Calculated properties

Within r²SCAN+U, monoclinic VO2 [Cc, monoclinic] is found to have an electron mass (along b) of 1.2 m_e, an electron mass (along [10−1]) of 1.6 m_e and an electron mass (at 26° from [101]) of 36 m_e.
Within r2SCAN meta-GGA, tetragonal ScAgIn2 [P4/mmm, tetragonal] (remark: metallic, and in good metals electrons carry most of the heat) is found to have a bulk over shear modulus of 2.04, a longitudinal sound speed of 4.10 km/s, a transverse sound speed of 2.23 km/s, a mean sound speed of 2.49 km/s, a Debye temperature of 269 K and a minimum lattice thermal conductivity of 0.63 W/(m K).
LiAg2SbSe4 [I-4] was studied in r²SCAN+rVV10, where its hole mass (in the ab plane) equals 0.88 m_e and its hole mass (along c) equals 0.55 m_e.
Within r2SCAN meta-GGA, cubic HfB12 [Fm-3m, cubic] is found to have an electrons per atom (filled shells, Hf 5d) of 2.6, a band centre from the Fermi level (filled shells, Hf 5d) of -4.61 eV, an electrons per atom (filled shells, B 2p) of 2.4 and a band centre from the Fermi level (filled shells, B 2p) of -5.91 eV.
Within r²SCAN+rVV10, Rb2ScPuSe4 [P2/m] is found to have an electrons per atom (filled shells, Se 4p) of 4.8 and a band centre from the valence band top (filled shells, Se 4p) of -2.75 eV.
tetragonal Mg4ScS5 [I4/mmm, tetragonal] was studied in r2SCAN meta-GGA, where its volume equals 17.7 Å³ per atom.
Within r²SCAN+rVV10, cubic CaY6Te8 [Fm-3m, cubic] is found to have a states at Fermi level with spin-orbit coupling of 0.32 per eV per atom.
monoclinic Sc4BiSb2Se [P2/m, monoclinic] was studied in r2SCAN meta-GGA, where its elastic constant (C44) equals 55.6 GPa, its elastic constant (C55) equals 56.2 GPa, its elastic constant (C66) equals 43.5 GPa, its elastic constant (C15) equals -16.8 GPa, its elastic constant (C25) equals 16.3 GPa and its elastic constant (C35) equals 0.0 GPa.
EuCoAs2 [Cmcm] was studied in r2SCAN meta-GGA, where its states at the Fermi level equals 0.67 per eV per atom.
Tl4SF2 [Cmcm] was studied in r²SCAN+rVV10, where its nearest neighbours (Tl–F) equals 2.48 Å and its nearest neighbours (Tl–S) equals 2.86 Å.
orthorhombic CaAg2Ga5 [Immm, orthorhombic] was studied in r2SCAN meta-GGA, where its plasma frequency equals 5.18 eV, its rms Fermi velocity equals 8.95 ×10⁵ m/s, its resistivity times mean free path equals 17.0 ×10⁻¹⁶ Ω m², its lowest plasma frequency equals 4.72 eV, its highest plasma frequency equals 5.86 eV and its resistivity times mean free path along best axis equals 13.7 ×10⁻¹⁶ Ω m².
Within r²SCAN+U, orthorhombic MnV2SbO8 [Cmmm, orthorhombic] is found to have a site moments (Mn) of 3.37 μB and a site moments (V) of 0.90 μB.
Within r2SCAN meta-GGA, HfRh5Si [P4/mmm] is found to have an interband ε2 (0.5 eV) of 97, an interband ε2 (0.75 eV) of 53, an interband ε2 (1 eV) of 40, an interband ε2 (1.25 eV) of 32, an interband ε2 (1.5 eV) of 26 and an interband ε2 (2 eV) of 18.
tetragonal MgNiF4 [I4_1md, tetragonal] was studied in r²SCAN+U, where its largest spin moment within a sphere equals 1.75 μB, its mean spin splitting in the top 1 eV of filled states equals 0.057 eV, its mean spin splitting in the bottom 1 eV of empty states equals 0.038 eV and its best other order less best altermagnet equals 1.3 meV per magnetic atom.
Within r²SCAN shifted to the HSE06 gap, FrNH2 [P21/m] is found to have a refractive index at long wavelengths of 1.71, an electronic permittivity of 2.93, a refractive index at 589 nm of 1.75, a birefringence at long wavelengths of 0.077, a birefringence at 589 nm of 0.118 and an onset of direct absorption at 1 per μm of 2.99 eV.
trigonal K2Cd2Ge2O7 [P-31m, trigonal] was studied in r2SCAN meta-GGA, where its electron effective mass equals 0.32 electron masses.
tetragonal La2Ag3InGa4 [P-4m2, tetragonal] was studied in r2SCAN meta-GGA, where its shear modulus equals 36.3 GPa, its Young's modulus equals 94.4 GPa, its Poisson ratio equals 0.30, its density equals 7.64 g/cm³, its hydrostatic bulk modulus equals 79.3 GPa and its universal anisotropy index equals 0.41.
Within r²SCAN+rVV10, tetragonal Cs5CuPoO2 [P4/mmm, tetragonal] is found to have an electrons per atom (filled shells, Cs 5p) of 5.9, a band centre from the valence band top (filled shells, Cs 5p) of -9.57 eV, an electrons per atom (filled shells, Cu 3d) of 9.5, a band centre from the valence band top (filled shells, Cu 3d) of -2.00 eV, an electrons per atom (filled shells, Po 6p) of 5.3 and a band centre from the valence band top (filled shells, Po 6p) of -1.56 eV.
Within r²SCAN+rVV10, orthorhombic C5H6IN3O2 [P2_12_12_1, orthorhombic] is found to have an electrons per atom (filled shells, N 2p) of 3.0, a band centre from the valence band top (filled shells, N 2p) of -7.03 eV, an electrons per atom (filled shells, I 5p) of 5.7 and a band centre from the valence band top (filled shells, I 5p) of -0.27 eV.
orthorhombic KTaB2O6 [Pmn2_1, orthorhombic] was studied in r2SCAN meta-GGA, where its electron density of states mass equals 1.5 m_e, its effective density of conduction states at 300 K equals 4.8e+19 per cm³, its distance to the next conduction band equals 0.18 eV, its hole mass equals 2.5 m_e, its hole density of states mass equals 7.1 m_e and its effective density of valence states at 300 K equals 4.7e+20 per cm³.
Within HSE06 hybrid DFT, monoclinic Ni(NH3)2Cl2 [C2/m, monoclinic] is found to have a theoretical band gap of 4.38 eV.
Within r2SCAN meta-GGA, rhombohedral TlBi(SeO4)2 [R-3, rhombohedral] is found to have a field gradient Vzz (Se) of -6.57 ×10²¹ V/m² and a field gradient's asymmetry (Se) of 0.00.
tetragonal Co2WGa [P4/mmm, tetragonal] was studied in r2SCAN meta-GGA, where its states at the Fermi level per eV per atom of its element (Co 3d) equals 0.33, its states at the Fermi level per eV per atom of its element (W 5d) equals 0.43, its states at the Fermi level per eV per atom of its element (Ga 4s) equals 0.014 and its states at the Fermi level per eV per atom of its element (Ga 4p) equals 0.069.
cubic HfFeRhAl [F-43m, cubic] was studied in r2SCAN meta-GGA, where its shear modulus equals 116 GPa, its Young's modulus equals 285 GPa, its Poisson ratio equals 0.23, its density equals 10.5 g/cm³, its hydrostatic bulk modulus equals 176 GPa and its universal anisotropy index equals 0.00.
Within r2SCAN meta-GGA, orthorhombic Ca2NiB10 [Pbam, orthorhombic] is found to have a formation energy of -0.46 eV per atom.
monoclinic Cu4Ag3Au2 [C2/m, monoclinic] was studied in r2SCAN meta-GGA, where its nearest neighbours (Cu–Ag) equals 2.66 Å and its nearest neighbours (Cu–Au) equals 2.66 Å.
Within r2SCAN meta-GGA, orthorhombic Na2B29 [Imm2, orthorhombic] is found to have an interband ε2 (0.5 eV) of 16, an interband ε2 (0.75 eV) of 3.7, an interband ε2 (1 eV) of 2.4, an interband ε2 (1.25 eV) of 2.5, an interband ε2 (1.5 eV) of 2.3 and an interband ε2 (2 eV) of 2.8.
AgMg2Nb2O8 [P-1] was studied in r2SCAN meta-GGA, where its bulk modulus equals 123 GPa.
La5Pd2O12 [C2/m] was studied in HSE06 hybrid DFT, where its theoretical band gap equals 0.22 eV.
cubic Ba2LaAsO6 [Fm-3m, cubic] was studied in r2SCAN meta-GGA, where its highest NQR line (O) equals 1.57 MHz.
Within r2SCAN meta-GGA, cubic BaAuAl [P2_13, cubic] is found to have a mean Bader basin volume (Ba) of 29.6 Å³, a mean Bader basin volume (Au) of 40.9 Å³ and a mean Bader basin volume (Al) of 15.4 Å³.
Within r²SCAN+rVV10, antiperovskite Pr3InN [Pm-3m, cubic] is found to have a states at the Fermi level per eV per atom of its element (Pr 5d) of 0.55, a states at the Fermi level per eV per atom of its element (In 5s) of 0.00, a states at the Fermi level per eV per atom of its element (In 5p) of 0.014 and a states at the Fermi level per eV per atom of its element (N 2p) of 0.047.